Q: What does r²SCAN+D3(BJ) give for the CuMgP$_{2}$Y (11-20) surface (No. 156) (t$_{film}$ = 12.0 Å)?
A: The electron affinity is 3.08 eV.

Task: estimate the DFT-r2SCAN result for Cd$_{3}$S$_{2}$SeTe$_{3}$Zn$_{3}$ (No. 8).
Answer: volume 27.4 Å³ per atom

Q: What does DFT-PBEsol give for the Co$_{4}$Pd$_{3}$ (100) surface (No. 71) (t$_{film}$ = 6.5 Å)?
A: The density of states within about 0.2 eV of the Fermi level is 0.918 states/eV per atom, the spin polarisation near the Fermi level is -58.45 % and the largest spin moment on one atom is 2.015 μB.

Q: What does DFT-r2SCAN give for the (100) surface of Ti5In2Bi (I4/mmm) (4.2 Å film)?
A: The surface energy is 1.34 J/m².

Q: What does DFT-HSE06 give for a (110) surface slab of RaTe (radium telluride) (≈13 Å thick, Ra → Sr substitution at the outermost Ra sites)?
A: The electron affinity is 2.64 eV.

Q: What does PBEsol+U give for a (11-20) surface slab of O$_{7}$PV$_{3}$ (thickness ≈ 8 Å, indices referred to the ordered cell)?
A: The largest spin moment on one atom is 2.097 μB.

Q: What does DFT-PBEsol give for the PdPt$_{2}$ (110) surface (No. 139) (t$_{film}$ = 5.9 Å)?
A: The density of states within about 0.2 eV of the Fermi level is 1.985 states/eV per atom.

Q: What does DFT (LDA) give for Ru substituting for Co in TaCo2Al (Fm-3m) (1 in 16)?
A: The density of states within about 0.4 eV of the Fermi level is 0.795 states/eV per atom, the spin polarisation near the Fermi level is -5.18 %, the net spin moment of the cell is 9.869 μB and the largest spin moment on one atom is 0.923 μB.

Task: estimate the DFT-HSE06 result for the Bi$_{2}$NTi$_{6}$ (0001) surface (No. 164) (t$_{film}$ = 9.6 Å).
Answer: calculated band gap 0.00 eV

Q: What does vdW-DF2 give for the point defect Zn$_{Ag}$ (site 3 of 4) in Ag$_{2}$Cu$_{3}$In (No. 156) (1 out of 16) (remark: doubtful: it includes the strain energy of another functional's geometry)?
A: The substitution energy is -0.27 eV.

Task: estimate the BEEF-vdW result for a (110) surface slab of LaMg$_{8}$ (film thickness ~14 Å, {100}-oriented with respect to the parent cubic axes, Ca in place of the outermost Mg).
Answer: density of states within about 0.2 eV of the Fermi level 0.826 states/eV per atom

Task: estimate the mBEEF result for the TeTi$_{3}$ (111) surface (No. 221) (t$_{film}$ = 9.4 Å) (remark: doubtful: it includes the strain energy of another functional's geometry).
Answer: surface energy 1.30 J/m²

Q: What does N12 give for Pb3CdS2Se2 (R-3m) (remark: doubtful: it includes the strain energy of another functional's geometry)?
A: The formation energy is -0.42 eV per atom.

Task: estimate the DFT-r2SCAN result for the point defect Cd$_{Ga}$ in AlGaN$_{4}$Sc$_{2}$ (No. 6) (1 out of 4).
Answer: substitution energy 3.42 eV

Q: What does DFT-r2SCAN give for AgNi$_{2}$Pd$_{6}$Sn$_{3}$ (No. 12) (remark: doubtful: it includes the strain energy of another functional's geometry)?
A: The formation energy is -0.32 eV per atom.

Task: estimate the MACE-MPA-0 (machine-learned potential) result for CaGeO$_{7}$SiZr (No. 1).
Answer: shear modulus (Hill average) 55.46 GPa, Young's modulus (Hill average) 145.4 GPa, highest zone-centre vibration of the computed cell 891.0 cm⁻¹, Poisson's ratio (Hill average) 0.311, longitudinal speed of sound in a polycrystal 7.231 km/s and transverse speed of sound in a polycrystal 3.790 km/s

Task: estimate the DFT-PBEsol result for the BaCaZn (110) surface (No. 107) (t$_{film}$ = 13.6 Å).
Answer: surface energy 0.50 J/m²

Task: estimate the r²SCAN+rVV10 result for 3R-MoTe2 (R3m).
Answer: lattice constant a 3.551 Å, lattice constant c 21.36 Å, density 7.500 g/cm³, mean distance to the nearest neighbour 2.724 Å and mean distance from Te to its 3 nearest neighbours 2.724 Å
In experiments on MoTe2 (hexagonal, P63/mmc), the density is 7.7 g/cm³ (298 K).

Task: estimate the DFT (LDA) result for the CaFeIrP$_{2}$ (100) surface (No. 119) (t$_{film}$ = 7.8 Å) (remark: doubtful: it includes the strain energy of another functional's geometry).
Answer: surface energy 1.95 J/m²

Task: estimate the DFT-r2SCAN result for the Mo$_{5}$Ta$_{2}$ (101) surface (No. 139) (t$_{film}$ = 9.4 Å).
Answer: density of states within about 0.2 eV of the Fermi level 0.967 states/eV per atom

Task: estimate the PBEsol+SOC result for a (100)-oriented surface of CeCo₂Ge₂ (#139) (4.0 Å thick film).
Answer: electron affinity 4.05 eV

Q: What does WC give for the Pt$_{8}$W (001) surface (No. 139) (t$_{film}$ = 3.9 Å)?
A: The density of states within about 0.2 eV of the Fermi level is 0.920 states/eV per atom.

Q: What does DFT (LDA) give for Hf substituting for Lu in LuAuAl (P31m) (1 in 9) (remark: doubtful: it includes the strain energy of another functional's geometry)?
A: The substitution energy is 0.65 eV.

Q: What does PET-OMAD-S (machine-learned potential) give for PSYZn (No. 166) (remark: doubtful: it includes the strain energy of another functional's geometry)?
A: The formation energy is -1.20 eV per atom.